{"compound": "LaRu2Al3", "space_group": "P6/mmm", "method": "DFT-r2SCAN", "remark": "the magnetic order is undecided", "max. atomic moment [μ_B]": 0.22, "magnetisation μ_0M [T]": 0.07, "abs(P(E_F)) [%]": 2, "FM stabilisation energy against the most favourable competing order [meV per magnetic atom]": 4.7}
{"compound": "ReRh2Pt", "space_group": "P4mm", "method": "DFT-r2SCAN", "remark": "the magnetic order is undecided", "max. atomic moment [μ_B]": 0.47, "magnetisation μ_0M [T]": 0.07, "abs(P(E_F)) [%]": 6, "FM stabilisation energy against the most favourable competing order [meV per magnetic atom]": -0.3}
{"compound": "VCr2C2", "space_group": "No. 63", "method": "DFT-r2SCAN", "max. atomic moment [μ_B]": 1.83, "magnetisation μ_0M [T]": 0.00, "abs(P(E_F)) [%]": 0.0, "FM stabilisation energy against the most favourable competing order [meV per magnetic atom]": -117}
{"compound": "SrScSb", "space_group": "No. 139", "method": "r2SCAN+rVV10", "remark": "the magnetic order is undecided", "max. atomic moment [μ_B]": 0.50, "magnetisation μ_0M [T]": 0.10, "abs(P(E_F)) [%]": 49, "FM stabilisation energy against the most favourable competing order [meV per magnetic atom]": 2}
{"compound": "FeSi2", "space_group": "C2/m", "method": "DFT-r2SCAN", "remark": "the magnetic order is undecided", "max. atomic moment [μ_B]": 0.15, "magnetisation μ_0M [T]": 0.04, "abs(P(E_F)) [%]": 54, "FM stabilisation energy against the most favourable competing order [meV per magnetic atom]": 0.0}
{"compound": "Zr2TlPbN", "space_group": "No. 156", "method": "DFT-r2SCAN", "remark": "the magnetic order is undecided", "max. atomic moment [μ_B]": 0.06, "magnetisation μ_0M [T]": 0.03, "abs(P(E_F)) [%]": 32}
{"compound": "Mn4Al5Sn", "space_group": "No. 129", "method": "DFT-r2SCAN", "max. atomic moment [μ_B]": 3.16, "magnetisation μ_0M [T]": 0.00, "abs(P(E_F)) [%]": 0.0, "FM stabilisation energy against the most favourable competing order [meV per magnetic atom]": -29}
{"compound": "Cs7GdO5", "space_group": "No. 1", "method": "DFT-r2SCAN", "remark": "the magnetic order is undecided", "max. atomic moment [μ_B]": 6.80, "magnetisation μ_0M [T]": 0.22, "FM stabilisation energy against the most favourable competing order [meV per magnetic atom]": 0.0}
{"compound": "CoGa3", "space_group": "Cmcm", "method": "DFT-r2SCAN", "max. atomic moment [μ_B]": 0.71, "magnetisation μ_0M [T]": 0.00, "abs(P(E_F)) [%]": 0.0, "FM stabilisation energy against the most favourable competing order [meV per magnetic atom]": -16}
{"compound": "LaScSi", "space_group": "No. 129", "method": "DFT-r2SCAN", "max. atomic moment [μ_B]": 0.45, "magnetisation μ_0M [T]": 0.25, "abs(P(E_F)) [%]": 18, "FM stabilisation energy against the most favourable competing order [meV per magnetic atom]": 23.9}
{"compound": "Co4SiP", "space_group": "Pmn21", "method": "DFT-r2SCAN", "remark": "the magnetic order is undecided", "max. atomic moment [μ_B]": 1.37, "magnetisation μ_0M [T]": 0.54, "abs(P(E_F)) [%]": 7, "FM stabilisation energy against the most favourable competing order [meV per magnetic atom]": 3}
{"compound": "GdIrSb", "space_group": "No. 62", "method": "DFT-r2SCAN", "max. atomic moment [μ_B]": 7.06, "magnetisation μ_0M [T]": 0.00, "abs(P(E_F)) [%]": 0.0, "FM stabilisation energy against the most favourable competing order [meV per magnetic atom]": -5}
{"compound": "Sm2RhSi2", "space_group": "No. 12", "method": "DFT-r2SCAN", "remark": "4f moments left out", "max. atomic moment [μ_B]": 0.17, "magnetisation μ_0M [T]": 0.07, "abs(P(E_F)) [%]": 23}
{"compound": "NpCu6Si2", "space_group": "No. 123", "method": "DFT-r2SCAN", "remark": "the magnetic order is undecided", "max. atomic moment [μ_B]": 3.64}
{"compound": "Ca2Ni6In", "space_group": "No. 141", "method": "DFT-r2SCAN", "max. atomic moment [μ_B]": 0.22, "magnetisation μ_0M [T]": 0.09, "abs(P(E_F)) [%]": 31, "FM stabilisation energy against the most favourable competing order [meV per magnetic atom]": 2}
{"compound": "Ir3S8", "space_group": "No. 148", "method": "DFT-r2SCAN", "max. atomic moment [μ_B]": 0.22, "magnetisation μ_0M [T]": 0.00, "FM stabilisation energy against the most favourable competing order [meV per magnetic atom]": -17}
{"compound": "NpNi5", "space_group": "No. 191", "method": "DFT-r2SCAN", "max. atomic moment [μ_B]": 3.26, "magnetisation μ_0M [T]": 0.27, "abs(P(E_F)) [%]": 59, "FM stabilisation energy against the most favourable competing order [meV per magnetic atom]": 66}
{"compound": "Ni5Cu2", "space_group": "No. 71", "method": "DFT-r2SCAN", "max. atomic moment [μ_B]": 0.75, "magnetisation μ_0M [T]": 0.49, "abs(P(E_F)) [%]": 71, "FM stabilisation energy against the most favourable competing order [meV per magnetic atom]": 16}
{"compound": "A15 Nb3Sn", "space_group": "Pm-3n", "method": "DFT-r2SCAN", "remark": "the magnetic order is undecided", "max. atomic moment [μ_B]": 0.10, "magnetisation μ_0M [T]": 0.08, "abs(P(E_F)) [%]": 19, "FM stabilisation energy against the most favourable competing order [meV per magnetic atom]": 2}
{"compound": "NpO3", "space_group": "No. 167", "method": "DFT-r2SCAN", "max. atomic moment [μ_B]": 1.07, "magnetisation μ_0M [T]": 0.00, "FM stabilisation energy against the most favourable competing order [meV per magnetic atom]": -33}
{"compound": "AcMgI", "space_group": "No. 164", "method": "vdW-DF-cx", "max. atomic moment [μ_B]": 0.13, "magnetisation μ_0M [T]": 0.05, "abs(P(E_F)) [%]": 6, "FM stabilisation energy against the most favourable competing order [meV per magnetic atom]": 11.9}
{"compound": "ScFeSi", "space_group": "No. 62", "method": "DFT-r2SCAN", "max. atomic moment [μ_B]": 2.52, "magnetisation μ_0M [T]": 0.00, "abs(P(E_F)) [%]": 0.0, "FM stabilisation energy against the most favourable competing order [meV per magnetic atom]": -34}
{"compound": "UAu2Pb", "space_group": "No. 194", "method": "DFT-r2SCAN", "max. atomic moment [μ_B]": 2.61, "magnetisation μ_0M [T]": 0.00, "abs(P(E_F)) [%]": 0.0, "FM stabilisation energy against the most favourable competing order [meV per magnetic atom]": -33}
{"compound": "β-USi2", "space_group": "No. 191", "method": "DFT-PBE", "max. atomic moment [μ_B]": 1.70, "magnetisation μ_0M [T]": 0.00, "abs(P(E_F)) [%]": 0.0, "FM stabilisation energy against the most favourable competing order [meV per magnetic atom]": -11}